A surface Zr atom (bonded to 7 O, and to O of the adsorbate; 1.2 Å below the adsorbate-free surface's top heavy atom) beside intact adsorbed CoCp(CO)2 on OH-terminated m-ZrO2(-111) (4.5 bridging OH nm⁻²) (coverage 0.75 per nm²) was studied in r2SCAN on r2SCAN+rVV10 geometries (remark: less sure, as electrons probably drifted into a level that the hole pulls down), where its Bader charge on Zr in the core-hole state, including the charge of the hole equals 2.72 e.